Simulation summary

Formula  Space group  System  Method  q_Bader(Al) for one atom 3.9 Å from the defect center [e]  q_Bader(Al) for one atom 4.2 Å from the defect center [e]  q_Bader(Al) for one atom 5.0 Å from the defect center [e]
α-Al2O3  R-3c  C on Al's site next to Zn on Al's site, charge 0  r2SCAN meta-GGA  2.53  2.52  2.52